Calculated properties

[r²SCAN] LaMg4Ir (Pmma): density of states at the Fermi level with spin-orbit coupling = 0.51 per eV per atom, cohesion energy calculated with SO coupling = 3.18 eV per atom
[r²SCAN] HfAl8 (I4/mmm, no. 139): density of states at the Fermi level with spin-orbit coupling = 0.48 per eV per atom, cohesion energy calculated with SO coupling = 3.96 eV per atom
[r²SCAN] Ba8RhPdAu2 (P2/m, no. 10): density of states at the Fermi level with spin-orbit coupling = 0.48 per eV per atom
[r²SCAN] BaAuZn (P63/mmc, no. 194): density of states at the Fermi level with spin-orbit coupling = 0.72 per eV per atom